When Cu6F42HfMnSb6 [R-3, #148] is calculated with r²SCAN, the incompressibility is 9 GPa.
When K7LaO24RhTa7 [R3m, #160] is calculated with r²SCAN, the incompressibility is 190 GPa.
When WGe [P4/mmm] is calculated with r²SCAN, the incompressibility is 220 GPa.
When Ca3Mg3Al10Te20 [R3] is calculated with r²SCAN, the incompressibility is 22 GPa.